YAl3N4 (Cm), aluminum-site nickel (Ni(Al)), chemically ordered alloy, 2a site, 4 N neighbors, mean bond length 1.96 Å | DD-RSH-CAM | shortest Ni–N separation, defect charge +5 1.98 angstrom | Ni dopant offset from the lattice site at q = +5 1.44 angstrom | shortest Ni–N separation, defect charge +4 1.97 angstrom | Ni dopant offset from the lattice site at q = +4 1.23 angstrom | shortest Ni–N separation, defect charge -1 2.06 angstrom | Ni dopant offset from the lattice site at q = -1 0.30 angstrom